{"formula": "amorphous In3GaZn2O8 capped with amorphous Al2O3", "case": "O atom (bonded to 3 Al at 1.75 to 1.86 Å; 2.6 Å from the defect's centre; 4.9 Å into the amorphous Al2O3 from the interface) at an O vacancy with added H (charge +3; 4.7 Å into the amorphous Al2O3 from the interface) in a stack", "xc": "PBEsol ΔSCF on HSE06 geometries", "remark": "atoms' shifts narrowly missed their lab check; one small model of the interface; includes a wider rearrangement of the stack; atoms move off their sites; the passivant doesn't stay bonded at the defect", "ΔBE (O 1s, same atom, with defect minus without) [eV]": 2.02, "initial-state contribution to the O 1s core-level shift relative to the same atom without the defect [eV]": 2.01, "final-state component of the O 1s CLS vs. the same atom in the defect-free cell [eV]": 0.01}